DFT results

GaIr3Y2Si4 (P-4m2), substitutional cadmium on the gallium site (Cd_Ga), on 1 of 4 sublattice sites by r²SCAN+D3(BJ)-ATM+SOC => density of states within about 0.4 eV of the Fermi level 0.431 states/eV per atom
Sn2MnZr3Hf3 (P-62m), substitutional arsenic on the tin site (As_Sn), with 16.7% arsenic by r²SCAN+rVV10 => density of states within about 0.4 eV of the Fermi level 0.924 states/eV per atom
In4As3PS4 (Cm) by sX-LDA => theoretical band gap 0.00 eV
MgFeIr2 (Fm-3m), (110) surface, 4.3 Å film by PBEsol+SOC => work function 4.28 eV
ZnFe14Ge (Cmmm), neutral iron vacancy (V_Fe) (site 1 of 6), supercell size: 32 atoms by DFT-r2SCAN => mean outward shift of the defect site's first shell of neighbours -0.113 Å, largest shift of a host atom 0.141 Å
SiTe (Cmc21), free-standing 2D crystal, 1 ML by DFT (LDA) => electron affinity 4.21 eV
Zn2CuMgSe4 (I-42m), (100) surface, 14.0 Å slab by SOGGA (remark: doubtful: it includes the strain energy of another functional's geometry) => surface energy 0.49 J/m²
TiNbCAs (P63mc) by MS2 => density of states within about 0.4 eV of the Fermi level 0.291 states/eV per atom